DFT results

β-ZrF$_4$(100) bearing one additional ZrF$_4$ unit, added Zr atom (originally bonded to 6 F) carrying 1 CH3CN, A = 1.54 nm² per surface cell | r2SCAN+rVV10 | Bader charge on Zr 2.84 e | total ligand charge by Bader partitioning 0.11 e | outward displacement of the Zr atom 0.39 Å | shortest bond length between the Zr atom and the surface 2.07 Å | number of remaining Zr–surface bonds 3
bare monoclinic ZrO2(-111), top Zr atom (originally bonded to 6 O) carrying 2 dmae (the surface has 2 H on its O atoms; dmae = 2-dimethylaminoethoxide), 1.33 nm² cell | r2SCAN+rVV10 (remark: a state may be metastable; crowded by its periodic images) | Bader charge on Zr 2.71 e | total ligand charge by Bader partitioning -1.28 e | outward displacement of the Zr atom 0.11 Å | shortest bond length between the Zr atom and the surface 2.10 Å | number of remaining Zr–surface bonds 5